Computed values

With r2SCAN+U, we obtain for NaCaUCl6 (P-31c) a formation enthalpy of -2.35 eV per atom.
Calculations on Cs2Na2CeSe4 (C2/m) with r2SCAN+rVV10 yield a formation enthalpy of -1.55 eV per atom.
Calculations on BaPtAl4Ge2 (R-3m) with DFT-r2SCAN yield a formation enthalpy of -0.67 eV per atom.
Calculations on Ni2Pt3Cu4 (C2/m) with DFT-r2SCAN yield a formation enthalpy of -0.10 eV per atom.
Calculations on Na6ZnSn2 (C2/m) with DFT-r2SCAN yield a formation enthalpy of -0.23 eV per atom.
Calculations on La2PdRhO6 (C2/m) with DFT-r2SCAN yield a formation enthalpy of -2.24 eV per atom.
Calculations on Rb3Mn2O8 (R-3m) with r2SCAN+U yield a formation enthalpy of -1.55 eV per atom.
With DFT-r2SCAN, we obtain for La3Cu2Si3 (Cmcm) a formation enthalpy of -0.66 eV per atom.